[DFT (r2SCAN)] MnTaTi2 in P4/mmm, No. 123, Zr replacing Ti (ZrTi), 1 in 16: density of states within about 0.4 eV of the Fermi level = 0.958 states/eV per atom
[DFT (r2SCAN)] Fe2LaAsN in Cmcm, No. 63: density of states within about 0.4 eV of the Fermi level = 0.667 states/eV per atom, shear modulus (Hill average) = 86.22 GPa, Young's modulus (Hill average) = 219.3 GPa, Poisson's ratio (Hill average) = 0.272, longitudinal speed of sound in a polycrystal = 5.909 km/s, transverse speed of sound in a polycrystal = 3.307 km/s
[r2SCAN+D3(BJ)] δ′-dititanium nitride in I41/amd, No. 141, Al replacing Ti (AlTi), 1 in 20: density of states within about 0.4 eV of the Fermi level = 0.451 states/eV per atom
[DFT-PBEsol] TaNbC2 in P-6m2, Cr substituting for Nb, 1 in 8: density of states within about 0.4 eV of the Fermi level = 0.442 states/eV per atom, spin polarisation near the Fermi level = 2.22 %, largest spin moment on one atom = 0.308 μB
[DFT (r2SCAN)] ZnPdLa in Pnma, No. 62, Ga replacing Zn (GaZn), 1 in 8: density of states within about 0.4 eV of the Fermi level = 0.615 states/eV per atom
[DFT (LDA)] MgNiSi in I4/mmm: density of states within about 0.4 eV of the Fermi level = 0.500 states/eV per atom
[r2SCAN+rVV10] Mo3TiS7Te in P3m1, No. 156: density of states within about 0.4 eV of the Fermi level = 0.183 states/eV per atom, spin polarisation near the Fermi level = 34.44 %, largest spin moment on one atom = 0.475 μB
[hybrid DFT (HSE06)] dinickel boride in I4/mcm, No. 140, Ge replacing Ni (GeNi), 1 in 16: density of states within about 0.4 eV of the Fermi level = 0.307 states/eV per atom
[DFT (LDA)] Zr2VNi3 in R-3m, neutral Zr vacancy, 24-atom cell: density of states within about 0.4 eV of the Fermi level = 1.231 states/eV per atom, spin polarisation near the Fermi level = 1.86 %, net spin moment of the cell = 1.403 μB, largest spin moment on one atom = 0.298 μB
[DFT-PBEsol] Hf4O in Pm-3m, No. 221, neutral vacant O site (VO), 40-atom cell: density of states within about 0.4 eV of the Fermi level = 0.809 states/eV per atom
[DFT (r2SCAN)] AlIn5N3As3 in Cm, No. 8, Se replacing As (SeAs) (site 2 of 3), 1 in 9: density of states within about 0.4 eV of the Fermi level = 0.087 states/eV per atom
[MS-B86bl] Ni2CoMoSi5 in I-4m2, No. 119, Ti replacing Mo (TiMo), 1 in 5: density of states within about 0.4 eV of the Fermi level = 0.388 states/eV per atom
[hybrid DFT (HSE06)] Ir6MnTi5 in P2/m, No. 10, Ta replacing Ti (TaTi) (next to 8 Ir and 4 Ti), 1 in 10 (remark: not the ground state): density of states within about 0.4 eV of the Fermi level = 0.358 states/eV per atom, spin polarisation near the Fermi level = -7.91 %, net spin moment of the cell = 9.939 μB, largest spin moment on one atom = 4.280 μB
[r2SCAN+SOC] Ga3Au4Sb3 in P3m1, No. 156, In replacing Au (InAu) (site 3 of 4), 1 in 12: density of states within about 0.4 eV of the Fermi level = 0.358 states/eV per atom
[DFT (LDA)] Zn3Ni2Ge in Fd-3m, No. 227: density of states within about 0.4 eV of the Fermi level = 0.333 states/eV per atom
[r2SCAN+SOC] A15 AuTa3 in Pm-3n, No. 223, Zr replacing Au (ZrAu), 1 in 8: density of states within about 0.4 eV of the Fermi level = 0.966 states/eV per atom